| Formula | System | Theory | Remark | Result |
|---|---|---|---|---|
| alpha-Ga2O3 | P_Ga, electrically neutral | HSE06 (partly with r2SCAN force constants) + T-matrix | not checked against measurements | lowest resonant phonon-scattering frequency (sharp or broad, from the scattering phase shifts) 4.0 THz |
| reconstructed fluorinated monoclinic HfO2(-111) surface bearing F, after adsorption of 6.1 HF/nm² | simulation cell with a 1.31 nm² cross-section parallel to the surface | r2SCAN+rVV10 | a rebuilt layer, which a real surface needn't reach | number of broken back bonds in the cell 14 |